[optB88-vdW//rev-vdW-DF2] the reaction Ta(N(CH3)2)5(NH3)* → Ta(N(CH3)2)5* + NH3* on N-terminated ε-TaN(10-11) (remark: the same calculation in rev-vdW-DF2 missed its lab check): activation barrier from the adsorbed reactant = 0.21 eV
[HSE06] monoclinic zirconium dioxide, (V_O–La_Zr) defect complex, charge -2, spin 1/2, on the O site with 3 Zr at a mean 2.09 Å, about C1 symmetry, nucleus: Zr with 7 O at 2.06 to 2.26 Å, 3.55 Å from the atom with the most spin (remark: not checked against measurements): quadrupole coupling eQVzz/h of ⁹¹Zr = -21.8 MHz, field-gradient asymmetry η = 0.54
[PBEsol] amorphous SiO2 with 4.1 OH per nm², band of the Si-O stretch of OH bonded to Si (mixed with the Si-O stretch of O bonded to Hf and Si; the higher in wavenumber of 2 such; one mode per cell) at the reacting site after the step O-H* + O-HfBr3* → (O)2HfBr2* + HBr (earlier: HfBr4 binds at O-H and loses Br as HBr), 1.5 nm² cell (remark: such values missed their lab check in r2SCAN+rVV10; one small patch, and a learned potential made the glass; the product may have lower forms): harmonic wavenumber = 1013 cm-1
[r2SCAN] 4H-SiC (P63mc), Si on C's site next to Si on C's site, 4H polytype, charge +2, Cs symmetry: mean distance from Si to 3 Si neighbours (for the defect's Si) = 2.180 Å, net spin moment = 0 μB
[r2SCAN] amorphous InGaZnO_x (In/Ga/Zn molar ratio 3/2/1), Zn atom (bonded to 5 O; 3.85 Å from the defect) at interstitial H (charge -1; as H on metal; nearest metals Zn at 1.6 Å, In at 1.9 Å, In at 2.8 Å, Ga at 3.1 Å and In at 3.4 Å) (remark: such values missed their lab check; a learned potential made the glass; usually not the lowest form at this charge; includes a lasting rearrangement of the glass): quadrupole coupling C_Q of ⁶⁷Zn = -11.5 MHz, field-gradient asymmetry η = 0.17
[RPBE on r2SCAN geometries] Ag (Fm-3m), neutral Ag vacancy (remark: not checked against measurements): formation energy = 0.64 eV
[r2SCAN] 2H-molybdenum disulphide (#194), (O_S–F_S) defect complex, 2H polytype, at the measured lattice, charge +1, C3v symmetry, local vibrational mode: the highest of 3, shared by the defect's F and O: share of the mode's kinetic energy (on the defect's O) = 0.75, share of the mode's kinetic energy (on the defect's F) = 0.18, share of the mode's kinetic energy (on a Mo 2.04 Å from the defect's O) = 0.02, angle of the motion from the c axis (for the defect's O) = 0 degrees
[HSE06 ΔSCF on r2SCAN geometries] amorphous InGaZnO_x (In/Ga/Zn molar ratio 1/4/1), metal with a share of the trapped electrons at an O vacancy holding one H (charge -1; with two electrons trapped on metals) (remark: not checked against measurements; a learned potential made the glass; without the cell's charged background, about 0.2 eV higher per unit of positive charge; some sites may ionize in a larger cell; some sites include a lasting rearrangement of the glass; most sites are probably less stable than at charge +1): core-level In 3d binding-energy shift (relative to its element's mean in the defect-free film, lowest of 11 sites where that is In) = -1.63 eV, core-level In 3d binding-energy shift (relative to its element's mean in the defect-free film, highest of 11 sites where that is In) = 0.08 eV, core-level In 3d binding-energy shift (relative to its element's mean in the defect-free film, mean over the 5 sites where it's bonded to 4 O) = -0.40 eV, core-level In 3d binding-energy shift (relative to its element's mean in the defect-free film, mean over the 3 sites where it's bonded to 5 O) = -1.00 eV, core-level Zn 2p binding-energy shift (relative to its element's mean in the defect-free film, mean over 4 sites where that is Zn) = -0.09 eV, core-level Zn 2p binding-energy shift (relative to its element's mean in the defect-free film, lowest of 4 sites where that is Zn) = -0.59 eV